First-principles data

## S-substituted monoclinic HfO$_{2}$($\bar{1}$11) (5.3 S/nm² on O sites, starting from the bare surface), recoil ejection of HfS from the surface, kick along the outward normal to the group HfS as a whole with ligands that it shared with its neighbours, which has 3 Hf-O, 2 Hf-S and 1 S-Hf bonds to the surface and whose Hf lies 1.44 Å below the highest atom, 1.31 nm² cell at 0 K
r²SCAN molecular dynamics results
remark: not checked against measurements; may be off, as the trajectory didn't conserve energy well
estimated kinetic energy of outward center-of-mass motion of escaped HfS$_{2}$ for a recoil of 19.02 eV: 0.10 eV